DFT results

Formula	Case	Method	Remark	Shortest bond from adsorbate H to surface Hf [Å]	Largest change in H-H bond length on adsorption [Å]
H2 adsorption on fluorinated monoclinic HfO2(001), bridging F coverage 7.6 nm⁻²	molecular adsorption, coverage 0.95 nm⁻²	r2SCAN+rVV10	one of several forms of this termination; the surface is metastable, as it has a lower form	2.46	0.013